Calculated properties

TiOsIrAl intermetallic [No. 216] by PET-OMAD-S+D3(BJ) (machine-learned potential) => G_Hill 140.4 GPa, Young's modulus (Voigt–Reuss–Hill average) 355.3 GPa, single-crystal elastic constant C11 418.2 GPa, single-crystal elastic constant C12 168.5 GPa, single-crystal elastic constant C44 151.9 GPa, isotropic Poisson ratio (VRH) 0.265
CsCl-type AlCo by PET-OMAD-S (machine-learned potential) => compression modulus 180 GPa [experimental value: bulk modulus = 162 GPa (CsCl type)]
ZrRuRhZn [Pmmm] by SevenNet-l3i5 (machine-learned potential) => formation energy per atom -0.6 eV per atom
double perovskite La₂NaO₆Ta by HSE06 => lowest Γ-point phonon frequency excluding acoustic modes (imaginary reported as negative) 60.64 cm^-1
HfV₂Al₃In intermetallic [No. 42] by HSE06 => volume per atom 16 A^3/atom
yttrium silver gold telluride Y₂AgAuTe [No. 187], at a pressure of 6 GPa by HSE06 => volume per atom 25 A^3/atom
zinc hafnium titanium oxide Zn₂HfTiO₆ [No. 146] by PBEsol => static k value 36
Ta₇Mo intermetallic [No. 65] by LDA => density of states within about 0.2 eV of the Fermi energy 1.125 states/eV per atom